DFT results

* orthorhombic Nb$_2$WTiO$_8$ (Cmmm, No. 65), (010) slab, 10.3 Å film: N12 DOS within ~0.2 eV of E$_F$ 0.555 states/eV per atom
* monoclinic Hf$_2$TaSn$_2$Se$_{10}$ (C2/m, No. 12): MACE-MPA-0 (machine-learned potential) (remark: doubtful: it includes the strain energy of another functional's geometry) ΔH$_f$ -0.81 eV per atom
* rhombohedral InGaZnO$_4$ (indium gallium zinc oxide) (R3m, No. 160), substitutional scandium impurity at the indium site (Sc$_\text{In}$), 1 in 4: DD-r2SCANH calculated largest energy gap near the Fermi level 4.048 eV, calculated HOMO-LUMO energy gap ΔE$_{HL}$ 4.048 eV; vs measured: undoped InGaZnO4 (R-3m): band gap = 3.5 eV (single crystal)
* cubic antiperovskite copper palladium nitride, substitutional lead impurity at the palladium site (Pb$_\text{Pd}$), 1 in 8: r2SCAN unit-cell edge length a 3.876 Å, average of the 12 shortest interatomic distances from the doping site 2.844 Å, relative change in mean atomic volume 2.557 %
* tetragonal Ba$_3$CaMg$_4$P$_4$H$_4$ (I4mm, No. 107): HSE06 calculated density 3.361 g/cm3, average nearest-neighbour interatomic distance 2.518 Å, unit-cell edge length a 6.034 Å, length of lattice vector c 18.38 Å, mean separation ⟨d⟩ between barium and its 4 closest neighbors 2.647 Å, mean separation ⟨d⟩ between calcium and its 4 closest neighbors 2.327 Å
* orthorhombic Ti$_3$SnC (Cmcm, No. 63), neutral helium interstitial (He$_\text{i}$), 30-atom cell: r2SCAN maximum host-atom displacement 0.178 Å
* hexagonal Ti$_6$CuTe$_2$ (P-62m, No. 189), (10-10) slab, 6.1 Å film: r2SCAN+SOC (remark: doubtful: it includes the strain energy of another functional's geometry) surface energy per unit area 1.33 J m-2
* Ru4Zn2GaGe (P4/mmm): MS-B86bl DOS within ~0.4 eV of E$_F$ 0.990 states/eV per atom
* monoclinic In$_5$Al$_2$P$_4$Sb$_3$ (Cm, No. 8), neutral antimony on the indium site (Sb$_\text{In}$) (site 1 of 5), 42-atom cell: r2SCAN average outward movement of the atoms coordinating the defect site 0.162 Å, maximum host-atom displacement 0.416 Å
* rhombohedral Sc$_2$S$_3$ (scandium sesquisulfide) (R-3c, No. 167), (10-10) slab, 3.7 Å film: HISS (remark: doubtful: it includes the strain energy of another functional's geometry) surface energy per unit area 0.51 J m-2
* monoclinic TaNb$_2$Al$_9$ (C2/m, No. 12), (100) slab, 4.3 Å film: TASK work function φ 4.00 eV
* Ca2AgGa3Al4 (C222), Ge substituting for Ga (4-fold site), 1 in 9: LDA DOS within ~0.4 eV of E$_F$ 0.280 states/eV per atom
* monoclinic SrLa$_2$P (Cm, No. 8), neutral strontium vacancy (V$_\text{Sr}$), 36-atom cell: PBEsol DOS within ~0.4 eV of E$_F$ 1.286 states/eV per atom
* Hf3Zr3GeSi2 (P-62m): AM05 DOS within ~0.4 eV of E$_F$ 0.671 states/eV per atom
* triclinic GeSbF$_5$ (P1, No. 1): RS-DDH calculated largest energy gap near the Fermi level 6.871 eV, calculated HOMO-LUMO energy gap ΔE$_{HL}$ 6.871 eV
* trigonal HfZrBiSb (P-3m1, No. 164), substitutional germanium impurity at the antimony site (Ge$_\text{Sb}$) (next to 6 Zr), 1 in 8: r2SCAN+SOC (remark: doubtful: it includes the strain energy of another functional's geometry) substitution energy -0.69 eV
* AgInSn2 (P4/mmm): r2SCAN unit-cell edge length a 3.302 Å, length of lattice vector c 8.930 Å, calculated density 7.845 g/cm3, average nearest-neighbour interatomic distance 3.118 Å, min. internuclear distance 3.056 Å
* tetragonal Cs$_2$TeCl$_4$Br$_2$ (I4/mmm, No. 139): r2SCAN+SOC CBM effective mass 0.77 m_0
* orthorhombic Rh$_2$Si (Pnma, No. 62), substitutional gallium impurity at the silicon site (Ga$_\text{Si}$), 1 in 8: SG4 (remark: doubtful: it includes the strain energy of another functional's geometry) substitution energy 1.02 eV
* trigonal Cs$_2$Y$_2$S$_3$Te (P3m1, No. 156), neutral yttrium vacancy (V$_\text{Y}$) (next to 6 S), 32-atom cell, from the pure elements: r2SCAN+D3(BJ)-ATM (remark: doubtful) energy of formation 10.00 eV
* hexagonal Hf$_3$GaN$_2$ (P6$_3$/mmc, No. 194), substitutional silicon impurity at the gallium site (Si$_\text{Ga}$), 25% Si: r2SCAN DOS within ~0.4 eV of E$_F$ 0.306 states/eV per atom
* Au3Sn2Bi (P21/m): LDA (remark: doubtful: it includes the strain energy of another functional's geometry) ΔH$_f$ 0.01 eV per atom
* HfZr2MoN4 (P3m1), Nb substituting for Hf, 1 in 4: r2SCAN+SOC (remark: doubtful: it includes the strain energy of another functional's geometry) substitution energy 0.84 eV
* trigonal Ti$_2$CrN$_3$ (P-3m1, No. 164), neutral chromium vacancy (V$_\text{Cr}$), 48-atom cell: HSE12s net spin magnetic moment per cell 15.23 μB, maximum local spin moment 2.583 μB